- lithium orthoantimonate (I4/mmm, tetragonal): GGA-PBEsol ΔHf -1.90 eV per atom
- Sn₂Cd₂SeS₃ (I4/mmm, tetragonal): PET-MAD-S 1.6 (machine-learned potential) ΔHf -0.53 eV per atom
- AgPt₂Fe (P4/mmm, tetragonal): N12 ΔHf -0.11 eV per atom
- Au₂Ni₅FeN₂ (I4/mmm, tetragonal): LDA (remark: doubtful: it includes the strain energy of another functional's geometry) ΔHf -0.23 eV per atom
- HgAgRbS₂ (I4̄m2, tetragonal): GGA-PBEsol ΔHf -0.47 eV per atom
- AlAuZnTe₄ (I4̄, tetragonal): AM05 (remark: doubtful: it includes the strain energy of another functional's geometry) ΔHf -0.05 eV per atom
- Pb₂CdBeAs₄ (I4̄, tetragonal): HSE (remark: doubtful: it includes the strain energy of another functional's geometry) ΔHf -0.05 eV per atom
- Bi₃CoRh₄La₂ (P4̄m2, tetragonal): HSE ΔHf -0.70 eV per atom